FeMn<sub>3</sub>Te<sub>4</sub> (P-3m1), (10-10)-oriented surface, t<sub>film</sub> = 7.1 Å
functional: optB88-vdW
remark: doubtful: it includes the strain energy of another functional's geometry
surface energy σ: 0.61 J/m²

ordered CdS<sub>0.6</sub>Se<sub>0.4</sub> (R3m), (11-20)-oriented surface, t<sub>film</sub> = 4.2 Å
functional: SCAN
remark: doubtful: it includes the strain energy of another functional's geometry
surface energy σ: 0.35 J/m²